DFT results

With r²SCAN, we obtain for SnPbGe2P2As2 [Cm, No. 8] a formation energy from the elements of 0.08 eV/atom. With GGA-PBE, we obtain for PtNi3Si4 [Pm, No. 6] a formation energy from the elements of -0.53 eV/atom. Calculations on BSb [P63mc, No. 186] with PET-OMat-S (machine-learned potential) yield a formation energy from the elements of 0.39 eV/atom. With vdW-DF-cx, we obtain for 413 MAX phase Ti4AlN3 (remark: doubtful: it includes the strain energy of another functional's geometry) a formation energy from the elements of -1.66 eV/atom. Calculations on Sr2BiTaO6 [P4/mmm, No. 123] with SevenNet-0 (machine-learned potential) yield a formation energy from the elements of -2.35 eV/atom. Calculations on PbSnO3 [C2/m, No. 12] with GGA-PBE yield a formation energy from the elements of -1.40 eV/atom. With MACE-MPA-0 (machine-learned potential), we obtain for Pr2MnN2Cl2 [I4/mmm, No. 139] a formation energy from the elements of -1.51 eV/atom. Calculations on Sr3Hf2PbO9 [P-3m1, No. 164] with DFT-LDA (remark: doubtful: it includes the strain energy of another functional's geometry) yield a formation energy from the elements of -3.14 eV/atom.